First-principles data

scheelite-type KTcO4 in I41/a (-1.6% biaxial strain in the (001) plane) was studied in rSCAN, where its average electron effective mass equals 2.63 mₑ.